At the HSE06 level, Mg2SnVO6 (P1) shows a calculated energy band gap of 2.72 eV.
According to r2SCAN shifted to the HSE06 gap, Li2 O6 Pa1 Sb1 (R-3) has a threshold energy for direct absorption of 1 per micrometer of 5.29 eV, a calculated E_onset − Eg of 0.44 eV, a threshold energy for direct absorption of 10 per micrometer of 5.81 eV, a 589 nm absorption coefficient due to k-conserving transitions of 0.00 per μm and a theoretical maximum power conversion efficiency of a 0.5 μm thick solar cell from direct absorption of 0.0 %.